First-principles data

NbVW2Ge4Si4 [Pmmm], 1 + 1 superlattice; PBE; density of states N(E) averaged over approximately E_F ± 0.4 eV: 0.320 states/eV per atom